crystal  space group  theory  result
VMnNi2  P4/mmm  DFT-r2SCAN  site moments (V) -1.60 μB; site moments (Mn) 3.10 μB; site moments (Ni) 0.32 μB
Ba2CaCuGa2F14  C2/c  DFT-r2SCAN  site moments (Cu) 0.78 μB
Ca2ScNpN4  P2/m  DFT-r2SCAN  site moments (Np) 1.85 μB
Sr5Ca2  C2/m  DFT-r2SCAN  site moments (Ca) 0.06 μB
Sr2GaAsN  P21/m  DFT-r2SCAN  site moments (As) 0.04 μB; site moments (N) 0.03 μB
MnNiCuZn  F-43m  DFT-r2SCAN  site moments (Mn) 3.74 μB; site moments (Ni) 0.47 μB; site moments (Cu) 0.09 μB; site moments (Zn) -0.04 μB
ScFeRu  Imma  DFT-r2SCAN  site moments (Sc) -0.44 μB; site moments (Fe) 2.74 μB; site moments (Ru) 0.64 μB
MoFe4Cu  F-43m  DFT-r2SCAN  site moments (Mo) -1.30 μB; site moments (Fe) 2.27 μB
BaCr3(BO3)4  R32  r²SCAN+U  site moments (Cr) 2.22 μB
Y4CoBi  C2/c  DFT-r2SCAN  site moments (Co) 1.20 μB; site moments (Bi) -0.03 μB
EuBr3·6H2O  P2/c  r²SCAN+rVV10  site moments (Eu) 6.02 μB
Li4AgCrCl8  Cmmm  r²SCAN+U  site moments (Cr) 2.76 μB